DFT results

HSE06 ΔSCF run on GeO2/Ge(001) (model 2), mean line of the regular O atoms inside the amorphous GeO2 in a stack (remark: one small model of the interface) finished: core-level O 1s binding energy (from the valence band maximum of Ge, calibrated to one measured line) = 531.27 eV
r²SCAN ΔSCF on r²SCAN+rVV10 geometries run on clean W(110), O atom (bonded to 3 W of the surface) of reacted MoOCl4 (split into Cl2Mo (on W), O (on W) and 2 × Cl (on W)), 0.88 nm⁻² coverage (remark: its lab check passed, but had no case like this; other products may be lower) finished: core-level O 1s binding energy (from the Fermi level, calibrated to one measured line) = 530.55 eV
RPBE ΔSCF on r²SCAN+rVV10 geometries run on Ir(111), with a quarter layer of O in fcc hollows (2×2), surface O atom (bonded to Ir, and to W of the adsorbate; 0.8 Å above the adsorbate-free surface's top heavy atom) beside reacted WCl6 (split into Cl5W (on Ir and O) and Cl (on Ir)), coverage 0.98 per nm² (remark: its lab check passed, but had no case like this; other products may be lower) finished: core-level O 1s binding energy (from the Fermi level, calibrated to one measured line) = 530.64 eV
HSE06 ΔSCF on r²SCAN+rVV10 geometries run on hydroxylated α-Al2O3(0001) (15.3 bridging OH/nm²), surface O atom (bonded to H and 2 Al, and to Al of the adsorbate; 0.1 Å above the adsorbate-free surface's top heavy atom) beside the adsorbed product of the step O-H* + O-AlMeCl* → (O)2AlCl* + CH4 (earlier: AlMe2Cl monomer binds at O-H and loses Me as CH4), 0.73 nm⁻² coverage (remark: its lab check passed, but had no case like this; the product may have lower forms) finished: core-level O 1s binding energy (from the vacuum level of the adsorbate-free surface, calibrated to one measured line) = 537.22 eV, core-level O 1s binding-energy shift (relative to the substrate's own line) = 3.07 eV
r²SCAN ΔSCF on r²SCAN+rVV10 geometries run on amorphous HfO2 with 6.7 OH per nm², surface O atom (bonded to Hf, and to W of the adsorbate; 0.9 Å below the adsorbate-free surface's top heavy atom) beside intact adsorbed WF6, coverage 0.84 per nm² (remark: its lab check passed, but had no case like this; one small patch, and a learned potential made the glass; partly dissociated, with a bond stretched by over 18%; a bond of the surface opens) finished: core-level O 1s binding energy (from the vacuum level of the adsorbate-free surface, calibrated to one measured line) = 535.93 eV, core-level O 1s binding-energy shift (relative to the substrate's own line) = 1.58 eV, initial-state part of the O 1s shift (relative to the substrate's own line) = 1.34 eV, final-state (screening) part of the O 1s shift (relative to the substrate's own line) = 0.24 eV
PBEsol ΔSCF on r²SCAN+rVV10 geometries run on clean (110)-oriented RuAl surface, O atom (bonded to Mo) of intact adsorbed MoO2Cl2, 1.00 nm⁻² coverage (remark: its lab check passed, but had no case like this; partly dissociated, with a bond stretched by over 18%; at best metastable, as a reacted form is lower) finished: core-level O 1s binding energy (from the Fermi level, calibrated to one measured line) = 530.16 eV
PBEsol ΔSCF on r²SCAN+rVV10 geometries run on gaseous trichlorooxovanadium (VOCl3), O atom (bonded to V), one molecule in free space (remark: its lab check passed, but lacked some of these elements) finished: core-level O 1s binding energy (from the vacuum level, calibrated to one measured line) = 538.52 eV, core-level O 1s binding-energy shift (relative to O bonded to 2 H in gaseous H2O) = -1.38 eV
PBEsol ΔSCF on r²SCAN geometries run on amorphous HfO2 between TiN(001) electrodes, O atom (bonded to 3 Hf at 2.01 to 2.27 Å; 1.7 Å from the defect's centre; 3.5 Å into the amorphous HfO2 from the electrode's outer plane) at an O vacancy (2.0 Å into the amorphous HfO2 from the electrode's outer plane) in a stack (remark: atoms' shifts narrowly missed their lab check; one small model of the interface; the stack has a lower, rebuilt form; the oxide's binding energies are probably too high) finished: core-level O 1s binding energy (from the Fermi level, calibrated to one measured line) = 531.40 eV
RPBE ΔSCF on r²SCAN+rVV10 geometries run on Ru(0001), with a quarter layer of O in hcp hollows (2×2), O atom (bonded to 3 Ru of the surface) of reacted O3 (split into O (on Ru) and O2 (on Ru)), coverage 0.99 per nm² (remark: other products may be lower) finished: core-level O 1s binding energy (from the Fermi level, calibrated to one measured line) = 530.13 eV
HSE06 ΔSCF on r²SCAN+rVV10 geometries run on α-cristobalite SiO2 (101) with silanol number αOH = 4.9 nm⁻² (single silanols), surface O atom (bonded to Si, and to Mo of the adsorbate; 0.3 Å below the adsorbate-free surface's top heavy atom) beside the adsorbed product of the step O-Mo(NMe2)3* → O-MoH(NMe2)2* + MeN=CH2 (earlier: Mo(NMe2)4 binds at O-H and loses NMe2 as HNMe2), 0.61 nm⁻² coverage (remark: its lab check passed, but had no case like this; not fully relaxed in its magnetic state; the product may have lower forms) finished: core-level O 1s binding energy (from the vacuum level of the adsorbate-free surface, calibrated to one measured line) = 536.84 eV, core-level O 1s binding-energy shift (relative to the substrate's own line) = -1.12 eV
PBEsol ΔSCF on r²SCAN+rVV10 geometries run on OH-terminated bixbyite In2O3(111) with a bridging OH density of 3.4 nm⁻², surface O atom (bonded to 4 In; 2.2 Å below the surface's top heavy atom; one of 3 alike) finished: core-level O 1s binding energy (from the vacuum level, calibrated to one measured line) = 533.79 eV, core-level O 1s binding-energy shift (relative to the substrate's own line) = -0.26 eV
RPBE ΔSCF on r²SCAN+rVV10 geometries run on gaseous methoxo(methyl)bis(methylcyclopentadienyl)zirconium (Zr(MeCp)2Me(OMe)), O atom (bonded to C and Zr), isolated molecule (remark: its lab check passed, but lacked some of these elements) finished: core-level O 1s binding energy (from the vacuum level, calibrated to one measured line) = 536.26 eV, core-level O 1s binding-energy shift (relative to O bonded to 2 H in gaseous H2O) = -3.64 eV
r²SCAN ΔSCF on r²SCAN+rVV10 geometries run on hydroxylated MgO(111) substrate with 13.1 × 10¹⁴ bridging OH groups/cm², O atom (in HMgO; bonded to H and Mg) of the adsorbed product of the step O-Mg(C5H5)* + H2O → O-Mg(OH)* + CpH (earlier: MgCp2 binds at O-H and loses Cp as CpH), 1.09 nm⁻² coverage (remark: its lab check passed, but had no case like this; the product may have lower forms) finished: core-level O 1s binding energy (from the vacuum level of the adsorbate-free surface, calibrated to one measured line) = 533.61 eV, core-level O 1s binding-energy shift (relative to the substrate's own line) = 1.38 eV, initial-state part of the O 1s shift (relative to the substrate's own line) = 0.37 eV, final-state (screening) part of the O 1s shift (relative to the substrate's own line) = 1.01 eV
r²SCAN ΔSCF on r²SCAN+rVV10 geometries run on O(2×1)/Mo(110) with threefold-hollow adsorption at θ_O = 0.5, O atom (in C5MoO5; bonded to C, and to Mo of the surface; O-C 1.18 Å, O-surface Mo 2.46 Å) of reacted Mo(CO)6 (split into C5MoO5 (on Mo and O) and CO (on Mo)), 0.89 nm⁻² coverage (remark: its lab check passed, but had no case like this; other products may be lower) finished: core-level O 1s binding energy (from the Fermi level, calibrated to one measured line) = 531.92 eV
HSE06 ΔSCF on r²SCAN+rVV10 geometries run on Si(100)-(2×1) slab with one OH at the same end of every dimer in a row and one H at the opposite end, O atom (in C5H8O2; bonded to C, and to Si of the surface; accepting an H bond from O) of reacted acetylacetone (enol) (inserted into a surface Si-Si bond), 0.85 nm⁻² coverage (remark: other products may be lower) finished: core-level O 1s binding energy (from the vacuum level of the adsorbate-free surface, calibrated to one measured line) = 536.31 eV
LAK ΔSCF on r²SCAN geometries run on sandwich of non-crystalline SiO2 between ruthenium (0001) slabs enriched in oxygen by 1.1 atoms per nm², O atom (bonded to 1 Si at 1.58 Å and 1 Ru at 2.00 Å with an angle of 119°; 2.0 Å into the amorphous SiO2 from the electrode's outer plane) in a stack (remark: atoms' shifts narrowly missed their lab check; one small model of the interface; the oxide's binding energies are probably too high) finished: core-level O 1s binding energy (from the Fermi level, calibrated to one measured line) = 530.11 eV